According to r2SCAN with a full core hole, an O atom (of a hydroxyl; neighbours Ga at 2.01 Å (which has 5 O), Zn at 2.01 Å (4 O), Zn at 2.10 Å (5 O); H at 0.971 Å; 0.97 Å from the defect) at interstitial H (charge +1; as a hydroxyl; nearest metals Ga at 2.4 Å, Zn at 2.4 Å, Zn at 2.5 Å, Zn at 2.8 Å and Ga at 2.9 Å) in InGaZnO4 in the amorphous state (broadening of 1 eV, energy axis shifted so the ZnO peak matches experiment) (remark: not checked against measurements; a learned potential made the glass) has a cross-section at the top of the only O K-edge NEXAFS peak of 1.27 Mb.

According to rev-vdW-DF2, CH3CHCHN(CH2)CH2 adsorbate on NiSi2(111), Si-terminated (remark: this method missed its lab check) has an energy of formation from CH4(g), NH3(g) and H2(g) of 4.04 eV.

At the DFT (LDA) level, an antiparallel-stacked HfSe2 bilayer in the AbC AcB configuration (strain: +4% biaxial, stacking order: bottom → top, anions: uppercase) (remark: not checked against measurements) shows a valence-band maximum (VBM) vs. vacuum above the slab of -5.866 eV and a conduction band minimum relative to the top vacuum level of -5.176 eV.

According to PBEsol + Boltzmann transport with a constant mean free path, ScNiC2 (P4/nmm) (relaxed using the r2SCAN functional) (remark: not checked against measurements) has an orbital contribution to the transverse MR ratio (3-axis avg., B·λ = 100 T·nm) of 0.77 %, an orbital contribution to the transverse MR ratio (3-axis avg., B·λ = 1000 T·nm) of 24 %, a three-axis-averaged longitudinal orbital magnetoresistance at Bλ = 100 T·nm of 0.44 % and a three-axis-averaged longitudinal orbital magnetoresistance at Bλ = 1000 T·nm of 11 %.

According to RPBE//rev-vdW-DF2, BH2* dissociation to BH* + H* at the (111) surface of molybdenum has an E_a from the adsorbed reactant of 0.47 eV.

According to PBEsol on r2SCAN+rVV10 geometries, a free-standing (011) slab of nonpolar orthorhombic (Pbcn) ZrO2 with 7 cation layers (indices defined for lattice constants 5.0, 5.6, 5.2 Å, nothing adsorbed) (remark: not checked against measurements; the Pbcn crystal isn't quite a minimum; the film left that phase as it relaxed, and what it became depends on the search) has a surface excess energy per unit area relative to the parent crystal, averaged over both sides of 1.436 J/m^2, an energy difference E − E_m (m: bulk monoclinic P21/c phase) of 651.7 meV per cation and a vacuum-level difference ΔE_vac between the two sides (absolute value) of 0.00 eV.

At the PBEsol ΔSCF on r2SCAN geometries level, the V_Ga defect in cubic gallium arsenide (charge -3, atom: As with 3 Ga at 2.42 Å, 2.2 Å from the defect) (remark: such values missed their lab check; one k-point can split like atoms by about 0.3 eV) shows a ΔBE(As 3d) vs. defect-free bulk of -1.19 eV.

At the LAK on r2SCAN geometries level, a Zn atom (bonded to 4 O; 3.85 Å from the defect) at an O vacancy (charge 0; the missing O was bonded to 1 In and 3 Zn; nearest metals In at 1.3 Å, Zn at 1.7 Å, Zn at 2.4 Å, Zn at 2.6 Å and Zn at 3.5 Å) in amorphous In-Zn oxide (In:Zn = 1:2) (remark: such values missed their lab check; a learned potential made the glass) shows a ⁶⁷Zn quadrupole coupling C_Q (eQV_zz/h) of -21.3 MHz.

At the RPBE//rev-vdW-DF2 level, CCCHCHO* + O* → CCCHCO* + OH* on Cu(111) (remark: not checked against measurements) shows an energy of reaction with all species adsorbed separately of 0.41 eV.

At the HSE06 + transition-state theory with a kT/h prefactor level, an undercoordinated Si atom with three O neighbours near the interface in model 2 of SiO2 on Si(001) (2.6 Å into the amorphous SiO2 from interface 1, total charge 0, reaction: Si-H + H′2 → Si-H′ + HH′) (remark: one path at one site in one model; this method missed its lab check) shows a log10 of the forward rate constant (s⁻¹) from the ZPE-corrected barrier at 125 °C of -23.2, a log10 of the forward rate constant (s⁻¹) from the ZPE-corrected barrier at 400 °C of -8.2, a common logarithm of the zero-point-corrected back-reaction rate in s⁻¹ at 125 °C of -22.3 and a common logarithm of the zero-point-corrected back-reaction rate in s⁻¹ at 400 °C of -7.7.

According to r2SCAN+rVV10, In5/W(110) (lowest in energy among the flat-lying isomers) has a shortest In-In distance in the cluster of 2.93 Å, a shortest distance to a surface W atom of 2.79 Å, a Σq_Bader over the cluster atoms of 0.16 e, a net Hirshfeld spin moment of the cluster of 0.0 μB and a metal–support adhesion energy of the whole cluster, with the free cluster held in its adsorbed shape (positive if bound) of 11.11 eV.

According to RPBE//rev-vdW-DF2, B2_ads on iridium (111) (remark: the same calculation in rev-vdW-DF2 missed its lab check) has a formation energy referenced to gas-phase BH3 and H2 of -2.26 eV.

According to r2SCAN-D4//ωB97X-D3(BJ), the gas-phase dissociative ionization e⁻ + Ir(Me-amd)(cod) → Ir(Me-amd)⁺ + cod + 2 e⁻ (Me-amd: N,N'-dimethylacetamidinato, cod: 1,5-cyclooctadiene) (remark: not checked against measurements) has a reaction threshold energy from thermochemistry at 0 K of 11.10 eV.

According to PBEsol on HSE06 geometries, the In_i defect in ZB indium phosphide (charge +2, spin 1/2, about Td symmetry, nucleus: P with 4 In at 2.52 to 2.57 Å, 4.96 Å from the atom with the most spin, mean of 12 alike) (remark: the isotropic part lacks core polarization; in a test radical the isotropic part was over 25% off the all-electron value) has an isotropic ³¹P hyperfine coupling constant of 9.37 MHz and a ³¹P anisotropic hyperfine coupling constant b (A∥ = a + 2b) of 0.99 MHz.

At the HSE06-D3(BJ) on r2SCAN+rVV10 geometries level, a van der Waals stack of 3 WS2 monolayers arranged as AbA CaC AcA (stacking written from the bottom layer up, anion sites capitalized) (remark: not checked against measurements) shows a potential step (top vacuum minus bottom vacuum) of 48.7 mV and a perpendicular 2D polarization P_⊥ (positive from bottom to top) of 0.431 pC/m.

According to ωB97M-V//ωB97X-D3(BJ), the reaction BF(OH)(g) + e⁻ → BF⁺(g) + OH(g) + 2e⁻ (remark: not checked against measurements) has a reaction threshold energy from thermochemistry at 0 K of 14.99 eV.